r2SCAN on HSE06 geometries run on α-quartz SiO2 (P3221), Al on Si's site next to B on Si's site, charge -1, spin 1/2, about C1 symmetry, nucleus: O with 1 B at 1.44 Å and 1 Si at 1.59 Å, 2.35 Å from the atom with the most spin (remark: HSE06, which gave the structure, may spread the hole too far) finished: quadrupole coupling eQVzz/h of ¹⁷O = -5.70 MHz, net spin on the atom (in its Voronoi cell) = 0.065 electrons